[r²SCAN] cadmium hafnate (0001) surface [No. 148]: valence band maximum below the vacuum level = 6.04 eV
[r²SCAN] Mg₁₈Zn₁₈TeSe₁₇S₁₈ (112̄0) surface [No. 156]: valence band maximum below the vacuum level = 6.13 eV
[r2SCAN+rVV10] columbite-type cadmium metatantalate (010) surface: valence band maximum below the vacuum level = 7.90 eV
[r²SCAN] Al(SO₄)(OH) [No. 15], (100) facet: valence band maximum below the vacuum level = 8.41 eV
[r²SCAN] Ba3Sn2 [P43212], (102) surface: valence band maximum below the vacuum level = 2.11 eV
[r²SCAN] Sr2MnSi2O7 [P-421m], (101) surface: valence band maximum below the vacuum level = 3.88 eV
[r2SCAN+rVV10] NdAsTe (101) surface [No. 62] (remark: 4f levels left out): valence band maximum below the vacuum level = 4.23 eV
[r2SCAN+U+rVV10] Ga2VO4 [Imma], (011) surface: valence band maximum below the vacuum level = 4.78 eV
[r2SCAN+rVV10] tristrontium aluminate (001) surface [No. 139]: valence band maximum below the vacuum level = 3.70 eV
[r²SCAN] Sc2IrO6 [P321], (10-11) surface: valence band maximum below the vacuum level = 6.15 eV
[r2SCAN+rVV10] K2NiF4-type strontium orthotitanate (001) surface: valence band maximum below the vacuum level = 4.24 eV
[r2SCAN+U+rVV10] Mn3WO6 [R-3], (11-20) surface: valence band maximum below the vacuum level = 4.75 eV
[r2SCAN+rVV10] Sr₂Bi₂Te₅ (0001) surface [No. 164]: valence band maximum below the vacuum level = 5.98 eV
[r2SCAN+rVV10] Li2ZnGeO4 [Pc], (010) surface: valence band maximum below the vacuum level = 6.47 eV
[r2SCAN+rVV10] Ga2TeSe2 [I41md], (110) surface: valence band maximum below the vacuum level = 5.63 eV
[r²SCAN] SbB₃O₆ (201̄) surface [No. 5]: valence band maximum below the vacuum level = 7.78 eV
[r2SCAN+rVV10] Li2HfO3 [C2/m], (100) surface: valence band maximum below the vacuum level = 6.21 eV
[r2SCAN+rVV10] zircon lutetium orthovanadate (101) surface: valence band maximum below the vacuum level = 6.14 eV
[r²SCAN] Sr2SiS4 [P21/m], (10-1) surface: valence band maximum below the vacuum level = 4.74 eV
[r²SCAN] BaY2F8 [C2/m], (100) surface: valence band maximum below the vacuum level = 8.80 eV
[r²SCAN] Pb₅Bi₂S₈ (0001) surface [No. 164]: valence band maximum below the vacuum level = 5.96 eV
[r2SCAN+rVV10] tin sesquioxide (100) surface [No. 14]: valence band maximum below the vacuum level = 5.62 eV
[r²SCAN] CaBi₂Se₂F₄ (001) surface [No. 139]: valence band maximum below the vacuum level = 6.48 eV
[r2SCAN+rVV10] Na₃BN₂ (001) surface [No. 14]: valence band maximum below the vacuum level = 2.56 eV
[r²SCAN] Cu₂InO₄ (211) surface [No. 88]: valence band maximum below the vacuum level = 5.74 eV
[r2SCAN+rVV10] Ca₂Ga₂GeO₇ (102̄) surface [No. 4]: valence band maximum below the vacuum level = 6.26 eV
[r2SCAN+rVV10] Ga₃SiCN₃ (120) surface [No. 31]: valence band maximum below the vacuum level = 5.42 eV
[r2SCAN+rVV10] HgZn₂Te₃ (010) surface [No. 9]: valence band maximum below the vacuum level = 5.30 eV
[r2SCAN+rVV10] wurtzite gallium(III) arsenide (101̄0) surface: valence band maximum below the vacuum level = 5.09 eV [lab value: GaAs (F-43m): ionisation energy = 5.56 eV]
[r²SCAN] Sr4Cu2O7 [C2/m], (112) surface: valence band maximum below the vacuum level = 4.45 eV
[r²SCAN] half-Heusler YPdSb (100) surface: valence band maximum below the vacuum level = 3.56 eV
[r2SCAN+rVV10] La(CN₂)Cl (001) surface [No. 11]: valence band maximum below the vacuum level = 5.92 eV